Computed values

| Compound | Symmetry | Case | Method | Remark | Result |
|---|---|---|---|---|---|
| 4H-SiC | - | point defect N<sub>C</sub>, 4H polytype, hexagonal (h) C site, charge +1, no free-carrier scattering, 1e20 defects/cm³, averaged over directions | PBEsol (partly with r2SCAN force constants) + T-matrix and Boltzmann transport | the same calculation in r2SCAN missed its lab check on dopants that give free carriers; the defect's scattering is probably a little low | lattice thermal conductivity at 300 K with a boundary scattering length of 20 nm 30.9 W m-1 K-1; lattice thermal conductivity at 300 K with a boundary scattering length of 100 nm 88.5 W m-1 K-1; lattice thermal conductivity at 300 K with a boundary scattering length of 1000 nm 221 W m-1 K-1 |
| diamond cubic Si | - | point defect C<sub>i</sub>, charge +1, 1 unpaired electron, no free-carrier scattering | HSE06 (partly with r2SCAN force constants) + T-matrix and Boltzmann transport | the same calculation in r2SCAN missed its lab check on dopants that give free carriers; leaves out scattering by the defect's spin or reorientation; rough, as it's largely extrapolated to long waves; from a small supercell, whose images affect the defect strongly | κ<sub>ph</sub> (T = 300 K, n<sub>def</sub> = 1 × 10²¹ cm⁻³) 29.8 W m-1 K-1 |
| C | Fd-3m | point defect Li<sub>i</sub>, charge -1, no free-carrier scattering | HSE06 (partly with r2SCAN force constants) + T-matrix and Boltzmann transport | the same calculation in r2SCAN missed its lab check on dopants that give free carriers; from a small supercell, whose images affect the defect strongly | phononic thermal conductivity at 300 K with 1 × 10¹⁷ defects per cubic centimeter 2610 W m-1 K-1; lattice component of the thermal conductivity at 300 K with 1 × 10¹⁸ defects per cm³ 2520 W m-1 K-1; k<sub>L</sub> (300 K, defect conc. 1e19 cm⁻³) 1960 W m-1 K-1; 300 K lattice thermal conductivity at a defect density of 1E20 cm-3 987 W m-1 K-1; κ<sub>ph</sub> (T = 300 K, n<sub>def</sub> = 1 × 10²¹ cm⁻³) 409 W m-1 K-1 |
| α-Al2O3 | R-3c | interstitial Na, charge +1, no free-carrier scattering, averaged over directions | PBEsol (partly with r2SCAN force constants) + T-matrix and Boltzmann transport | the same calculation in r2SCAN missed its lab check on dopants that give free carriers; the defect's scattering is probably a little low | phononic thermal conductivity at 300 K with 1 × 10¹⁷ defects per cubic centimeter 36.5 W m-1 K-1; lattice component of the thermal conductivity at 300 K with 1 × 10¹⁸ defects per cm³ 36.4 W m-1 K-1; k<sub>L</sub> (300 K, defect conc. 1e19 cm⁻³) 35.8 W m-1 K-1; 300 K lattice thermal conductivity at a defect density of 1E20 cm-3 31.5 W m-1 K-1; κ<sub>ph</sub> (T = 300 K, n<sub>def</sub> = 1 × 10²¹ cm⁻³) 20.5 W m-1 K-1 |
| wurtzite AlN | P63mc | interstitial Zn, charge +2, no free-carrier scattering, 1e20 defects/cm³, averaged over directions | HSE06 (partly with r2SCAN force constants) + T-matrix and Boltzmann transport | the same calculation in r2SCAN missed its lab check on dopants that give free carriers; the defect's scattering is probably a little low | LTC at 300 K with the defect modelled as massless and altering only the interatomic force constants 174 W m-1 K-1 |
| ZnInGaO<sub>4</sub> | R3m | point defect P<sub>Ga</sub>, ordered model, charge +2, no free-carrier scattering, 1e20 defects/cm³, averaged over directions | PBEsol (partly with r2SCAN force constants) + T-matrix and Boltzmann transport | the same calculation in r2SCAN missed its lab check on dopants that give free carriers; the real, disordered material conducts heat much less well | lattice thermal conductivity at 300 K with defect scattering from the mass difference only 22.8 W m-1 K-1 |
| wurtzite GaN | P6<sub>3</sub>mc | point defect Ca<sub>Ga</sub>, charge -1, no free-carrier scattering, 1e20 defects/cm³, averaged over directions | PBEsol (partly with r2SCAN force constants) + T-matrix and Boltzmann transport | the same calculation in r2SCAN missed its lab check on dopants that give free carriers; the defect's scattering is probably a little low | lattice thermal conductivity at 300 K with a boundary scattering length of 20 nm 17.5 W m-1 K-1; lattice thermal conductivity at 300 K with a boundary scattering length of 100 nm 41.6 W m-1 K-1; lattice thermal conductivity at 300 K with a boundary scattering length of 1000 nm 78.8 W m-1 K-1 |
| cubic GaAs | - | point defect Ti<sub>Ga</sub>, charge +1, no free-carrier scattering, 1e20 defects/cm³ | r2SCAN + T-matrix and Boltzmann transport | this method missed its lab check on dopants that give free carriers | lattice thermal conductivity at 300 K with defect scattering from the mass difference only 40.6 W m-1 K-1 |
| MgO | Fm-3m | C on O's site, charge -2, no free-carrier scattering | HSE06 (partly with r2SCAN force constants) + T-matrix and Boltzmann transport | the same calculation in r2SCAN missed its lab check on dopants that give free carriers; the defect's scattering is probably a little low | phononic thermal conductivity at 300 K with 1 × 10¹⁷ defects per cubic centimeter 54.8 W m-1 K-1; lattice component of the thermal conductivity at 300 K with 1 × 10¹⁸ defects per cm³ 54.7 W m-1 K-1; k<sub>L</sub> (300 K, defect conc. 1e19 cm⁻³) 53.7 W m-1 K-1; 300 K lattice thermal conductivity at a defect density of 1E20 cm-3 46.5 W m-1 K-1; κ<sub>ph</sub> (T = 300 K, n<sub>def</sub> = 1 × 10²¹ cm⁻³) 29.8 W m-1 K-1 |
| beta-Si<sub>3</sub>N<sub>4</sub> | - | point defect Al<sub>i</sub>, charge +3, no free-carrier scattering, 1e20 defects/cm³, averaged over directions | PBEsol (partly with r2SCAN force constants) + T-matrix and Boltzmann transport | the same calculation in r2SCAN missed its lab check on dopants that give free carriers; the defect's scattering is probably a little low; this method makes the pure crystal's conductivity far too high | LTC at 300 K with the defect modelled as massless and altering only the interatomic force constants 105 W m-1 K-1 |